TPSS predicts that YAlN₂ (space group P4/mmm, tetragonal) (remark: doubtful: it includes the strain energy of another functional's geometry) has an alloy formation enthalpy from the Fm3̄m parent compounds YN and AlN of 476.6 meV atom⁻¹. r2SCAN gives Y3AlN4 (space group Pm-3m) (remark: doubtful: the cell and its end members may not have kept one structure) an alloy formation enthalpy from the Fm3̄m parent compounds YN and AlN of 327.7 meV atom⁻¹. LDA gives YAl3N4 (space group Pm-3m) (remark: doubtful: it includes the strain energy of another functional's geometry) an alloy formation enthalpy from the Fm3̄m parent compounds YN and AlN of 472.0 meV atom⁻¹.